According to r2SCAN, the 102 O atoms in a-In–Ga–Zn–O with cation ratio In:Ga:Zn = 3:2:1 (defect-free, quenched sample 2) (remark: such values missed their lab check; a learned potential made the glass) has a mean size of the quadrupole coupling C_Q of ¹⁷O (over all) of 3.79 MHz, a mean size of the quadrupole coupling C_Q of ¹⁷O (over the 55 bonded to 3 metals) of 4.83 MHz and a mean size of the quadrupole coupling C_Q of ¹⁷O (over the 46 bonded to 4 metals) of 2.61 MHz.

According to PBEsol ΔSCF on r²SCAN+rVV10 geometries, an O atom (in OH; bonded to H, and to Si of the surface) of reacted H2O2 (split into O (on Si), OH (on Si) and H2O (with OH from the slab, with no bond to the surface)) on Si0.5Ge0.5(100) with every Si–Ge dimer saturated by OH (on Si) and H (on Ge), adjacent dimers in a row oppositely oriented (coverage 0.82 per nm²) (remark: not checked against measurements; one random arrangement of the alloy; other products may be lower) has a core-level O 1s binding-energy shift (relative to O bonded to H and O in gaseous H2O2) of -4.38 eV.

At the ωB97M-V//r²SCAN+rVV10 with a CCSD(T) cluster correction level, the etch step (*O)3Si(OH) + HF(g) + MeOH(g) → (*O)3SiF + CH3OH(g) + H2O(g) (HF replacing OH, with MeOH as the proton's relay) on α-cristobalite SiO2(101) with 4.9 single Si-OH groups per nm² (1.63 nm² cell) (remark: not checked against measurements) shows a co-adsorption energy of both molecules before reaction (negative if bound) of -1.28 eV, a reaction energy (from the separated reactants to the separated products) of -0.33 eV, a reaction energy (from the separated reactants to the adsorbed products, before desorption) of -1.35 eV and a desorption energy of both gaseous products of 1.02 eV.

At the DLPNO-CCSD(T)/CBS//B3LYP-D4 plus ωB97M-V/SMD solvation with no outer waters level, the aqueous equilibrium [NbOF(OH)3(H2O)]⁻ + HF ⇌ [NbOF2(OH)2(H2O)]⁻ + H2O (remark: not checked against measurements, and ωB97M-V/SMD's mean absolute error on binding constants is 8.1 log units) shows a log10 of the equilibrium constant at 25 °C of 9.6.

At the scalar-relativistic ωB97M-V level, an isolated neutral Mo–Os atom pair (lowest electronic state found, relative to the separate atoms) (remark: not checked against measurements) shows an interaction energy (0.8 Å apart) of 646.4 eV, an interaction energy (0.9 Å apart) of 380.5 eV and an interaction energy (1 Å apart) of 225.9 eV.

According to ωB97M-V/SMD//B3LYP-D4 with no outer waters, [AuCl(OH)(H2O)2]⁺(aq) (square planar, singlet) has an intrinsic atomic orbital charge on Au of 1.40 e, an intrinsic atomic orbital charge on the Cl ligand of -0.42 e, a mean intrinsic atomic orbital charge per water ligand of 0.23 e, an intrinsic atomic orbital charge on the hydroxide ligand of -0.43 e and an intrinsic atomic orbital charge on the most positive H of 0.465 e.

According to DLPNO-CCSD(T)/CBS//B3LYP-D4 plus ωB97M-V/SMD solvation, the aqueous SiH(SiH3)2–F + H3O⁺ acid hydrolysis reaction (Si–F cleavage, cluster model of Si following a halogen etch) (3 further explicit waters, etchant at 1 mol/L, associative path) (remark: this method missed its lab check; no saddle was found, so a constrained structure stands in for it; probably too high, as the hydronium must stay beside the bond) has a Gibbs energy of the first transition state relative to the separated reactants (Si-O forms, 25 °C) of 76.4 kJ/mol.

At the PBE0-D3(BJ)/SMD//B3LYP-D4 level, the silicon nitride wet-etch step in which water, aided by H2SO4, cleaves the Si-N bond of the model cluster Si(NH2)2F-NHSiH3 in aqueous solution (3 further explicit waters, etchant at 1 mol/L, its parts already together, an alternative to the lowest path found, associative path) (remark: this method missed its lab check; ωB97M-V's Si-N barriers are far below those from measured etch rates) shows a Gibbs energy barrier at 25 °C (largest rise from the reactants or any minimum reached first) of 72.3 kJ/mol.

According to r2SCAN, a substrate-free layer, 4.05 nm thick, parallel to the (110) plane of Cu in Fm-3m, cubic (32 atomic layers) has a relaxed interlayer spacing (layers 1 and 2 from the top) of 1.140 Å, a relaxed interlayer spacing (layers 2 and 3 from the top) of 1.317 Å and a relaxed interlayer spacing (layers 3 and 4 from the top) of 1.254 Å.

According to DD-PBE0 on r²SCAN+rVV10 geometries, r-TiO2 (rutile phase) ((001) film at -0.5% biaxial strain, space group P42/mnm) (remark: not checked against measurements) has a calculated band gap of 3.00 eV.

According to r²SCAN+rVV10, RuCp2 adsorbed on amorphous Si3N4 with 4.3 NH2 and 4.3 NH per nm² (coverage 0.86 per nm², intact) (remark: one small patch, and a learned potential made the glass; the surface is metastable, as it has a lower form) has a deformation energy of the surface of 0.02 eV, a deformation energy of the adsorbate of 0.01 eV, an interaction energy of the deformed adsorbate and surface of -0.81 eV and a nonlocal dispersion term of the adsorption energy of -0.47 eV.

According to HSE06 on r²SCAN geometries, an O atom (bonded to 1 In, 1 Ga and 2 Zn; 3.40 Å from the defect) at an O vacancy (charge +2; the missing O was bonded to 3 In; nearest metals In at 2.1 Å, In at 2.2 Å, In at 2.2 Å, Zn at 3.0 Å and In at 3.2 Å) in a-InGaZnO4 (remark: such values missed their lab check; a learned potential made the glass) has a quadrupole coupling C_Q of ¹⁷O of 2.51 MHz.

At the r²SCAN on r²SCAN+rVV10 geometries level, a surface N atom (bonded to 5 Ti, and to Si of the adsorbate; level with the adsorbate-free surface's top heavy atom; one of 2 alike) beside reacted trisilylamine (rearranged) on clean TiN(100) surface (coverage 0.86 per nm²) (remark: other products may be lower) shows a Bader charge of N (ground state) of -1.92 e, a Bader charge of N (with the core hole, counting its charge) of -1.57 e and a range of the initial-state N 1s shifts over the like atoms (highest less lowest) of 0.29 eV.

According to r²SCAN + Boltzmann transport with electron-phonon scattering, CdTi2 in I4/mmm, tetragonal (remark: this method missed its lab check) has a phonon-limited resistivity at 295 K (along a) of 33.1 μΩ cm, a phonon-limited resistivity at 295 K (along c) of 37.3 μΩ cm, a phonon-limited resistivity at 295 K (from the conductivity's mean over directions) of 34.4 μΩ cm and an electron mean free path at 295 K, as ρλ over the phonon-limited resistivity of 6.01 nm.

According to RPBE at r²SCAN's lattice, a substitutional Cu impurity at the Zn site next to a H interstitial defect in wurtzite OZn in P6_3mc, hexagonal (charge +1, Cs symmetry, local vibrational mode: the 2nd highest of 4, a bend or wag of H across its bond to O) has a harmonic wavenumber of 703 cm-1.

According to r²SCAN with spin–orbit coupling, InLaNi2 in Pmma, orthorhombic (r2SCAN structure, axes b < a < c) has a ballistic conductance per area (across the (111) plane) of 0.431 ×10¹⁵ S/m².